Computed values

- a-SiO$_{2}$ with F at an areal density of 4.1 × 10¹⁴ cm⁻², etch step (*O)2SiF2 + HF(g) + H2O(g) → (*O)SiF3 + *OH + H2O(g) (HF breaking the Si-O back bond, with H2O as the proton's relay; once the site has reacted with 1 HF), Si site, starting coordination 2 F (1.56, 1.57 Å) + 2 O (1.60, 1.60 Å), rupture of the 1.60 Å bond, lateral cell area 1.45 nm²: HSE06-D3(BJ)//r2SCAN+rVV10 with a ωB97M-V cluster correction (remark: not checked against measurements; one patch of a glass that a learned potential made; one site of one small amorphous model; the surface is metastable, as it has a lower form) simultaneous adsorption energy of both reactant molecules (below zero when bound) -0.88 eV, reaction energy from separated reactants to separated products -0.64 eV, reaction energy from separated reactants to adsorbed products -1.14 eV, energy required to desorb the volatile reaction product 0.50 eV